Formula; Symmetry; System; Method; Remark; Result
AlOs; Pm-3m; V_Al–B complex, 8 Os and 6 Al around B, counting Al vacancy formation relative to pure Al, B supplied by B2H6 with loss of H2; PBEsol on rescaled r²SCAN geometries; not checked against measurements; "solution energy E_sol excluding zero-point energy 1.93 eV; E_sol incl. r2SCAN ZPE 1.54 eV"
polar orthorhombic (Pca21) ZrO2 with Y on 3.12% of the cation sites and F on 1.56% of the anion sites; -; stress-free, one quasi-random Zr31YO63F cell, uniform polarization reversal through the tetragonal structure; DFT (LDA); "the same calculation in r2SCAN+rVV10 missed its lab check; real films switch at far lower fields"; "Ec,int from the path's maximum slope, forward direction 10.3 MV/cm; ideal coercive field from the steepest point of the switching energy profile, backward 10.3 MV/cm"
AlRu; Pm-3m; Ru–vacancy pair on the Al sublattice; RPBE; "not checked against measurements; its lowest form is Ru vacancy plus 2 × Ru on Al's site; uses lower magnetic states in which it wasn't relaxed"; pairing energy (Ru vacancy and 2 × Ru on Al's site, positive if bound) 0.70 eV
dissociation step TiF(a) → Ti(a) + F(a) on the C49-TiSi2(021) slab terminated by Si (bulk cell a < c < b); -; -; RPBE//rev-vdW-DF2; this method puts whole depositions too far uphill; ΔE_rxn (species adsorbed separately) 1.05 eV
gaseous CrF3; -; name: chromium trifluoride; ωB97X-D3(BJ); -; "distance from central Cr to ligand F 1.727 angstrom; angle between two Cr–F bonds 120 deg"
corundum (Al2O3); -; Ca–H complex (Ca_Al–H_i), charge 0, C1 symmetry, local vibrational mode: the highest of 2, mainly a stretch of O-H; PBEsol at r²SCAN's lattice; -; harmonic vibrational frequency 3131 cm-1
wurtzite ZnO; P63mc; F migration by the vacancy mechanism, path: the lowest for long-range travel within one plane, on O's site, paired with a vacancy of O, charge +1; DFT-PBEsol; not checked against measurements; activation barrier for hopping 2.06 eV
borosilicate glass with four B to 15 Si (modelled as Si30B8O72); -; one H2 molecule, at one cell's lowest site, centred 2.98 Å from the nearest atom of the undisturbed glass, closest contact H to O 2.68 Å, at rest; r²SCAN+rVV10; the glass is a bond-switching model; "guest harm. vib. freq. (highest, glass fixed) 4360 cm-1; 2nd highest harmonic vibrational wavenumber of the guest in the rigid glass 260 cm-1; guest harm. vib. freq. (3rd highest, glass fixed) 250 cm-1; harmonic vibrational frequency of the guest's 4th highest mode with the glass atoms frozen 150 cm-1; harmonic vibrational frequency of the guest's 5th highest mode with the glass atoms frozen 120 cm-1"